First-principles data

compound & symmetry & system & theory & remark & result & expt. \\
\hline
InIrLi2 & F-43m & - & DFT (PBEsol) & not checked against measurements & electron-phonon coupling constant λ 0.255; transport electron-phonon coupling constant λ_tr 0.249; logarithmic average phonon energy ω_log 11.4 meV & - \\
Al3Os2 & I4/mmm & - & DFT (r2SCAN) & not checked against measurements & electron-phonon coupling constant λ 0.229; transport electron-phonon coupling constant λ_tr (along a) 0.229; transport electron-phonon coupling constant λ_tr (along c) 0.243; logarithmic average phonon energy ω_log 19.6 meV & - \\
Nb & Im-3m & - & DFT (PBEsol) & not checked against measurements & electron-phonon coupling constant λ 1.37; transport electron-phonon coupling constant λ_tr 1.25; logarithmic average phonon energy ω_log 12.1 meV & electron–phonon coupling constant = 0.97 (empirical, from tunnelling and Tc data) \\
Co2HfSi2 & I4/mmm & - & DFT (PBEsol) & not checked against measurements & electron-phonon coupling constant λ 0.218; transport electron-phonon coupling constant λ_tr (along a) 0.244; transport electron-phonon coupling constant λ_tr (along c) 0.228; logarithmic average phonon energy ω_log 21.2 meV & - \\
Ta3B2 & P4/mbm & - & DFT (r2SCAN) & not checked against measurements & electron-phonon coupling constant λ 0.207; transport electron-phonon coupling constant λ_tr (along a) 0.216; transport electron-phonon coupling constant λ_tr (along c) 0.208; logarithmic average phonon energy ω_log 26.6 meV & - \\
rock-salt ZrN & Fm-3m & - & r²SCAN + spin-orbit coupling & not checked against measurements; the phonons aren't converged & electron-phonon coupling constant λ 0.843; transport electron-phonon coupling constant λ_tr 1.14; logarithmic average phonon energy ω_log 29.2 meV & electron–phonon coupling constant = 0.67 \\
AlWB MAB phase & - & - & DFT (PBEsol) & not checked against measurements & electron-phonon coupling constant λ 0.256; transport electron-phonon coupling constant λ_tr (along a) 0.251; transport electron-phonon coupling constant λ_tr (along b) 0.272; transport electron-phonon coupling constant λ_tr (along c) 0.247; logarithmic average phonon energy ω_log 23.8 meV & - \\
NiMgGe & Pnma & - & DFT (PBEsol) & not checked against measurements & electron-phonon coupling constant λ 0.324; transport electron-phonon coupling constant λ_tr (along a) 0.325; transport electron-phonon coupling constant λ_tr (along b) 0.337; transport electron-phonon coupling constant λ_tr (along c) 0.288; logarithmic average phonon energy ω_log 14.1 meV & - \\
C54 TiSi2 & Fddd & a < b < c & DFT (PBEsol) & not checked against measurements & electron-phonon coupling constant λ 0.268; transport electron-phonon coupling constant λ_tr (along a) 0.270; transport electron-phonon coupling constant λ_tr (along b) 0.296; transport electron-phonon coupling constant λ_tr (along c) 0.267; logarithmic average phonon energy ω_log 30.9 meV & - \\
rock-salt TiN & - & - & RPBE & not checked against measurements & electron-phonon coupling constant λ 0.755; transport electron-phonon coupling constant λ_tr 1.04; logarithmic average phonon energy ω_log 31.5 meV & - \\
CrB-type YSi & - & - & DFT (PBEsol) & not checked against measurements & electron-phonon coupling constant λ 0.246; transport electron-phonon coupling constant λ_tr (along a) 0.272; transport electron-phonon coupling constant λ_tr (along b) 0.258; transport electron-phonon coupling constant λ_tr (along c) 0.306; logarithmic average phonon energy ω_log 22.3 meV & - \\
IrLi & P-6m2 & - & r²SCAN + spin-orbit coupling & not checked against measurements & electron-phonon coupling constant λ 0.373; transport electron-phonon coupling constant λ_tr (along a) 0.561; transport electron-phonon coupling constant λ_tr (along c) 0.455; logarithmic average phonon energy ω_log 13.9 meV & - \\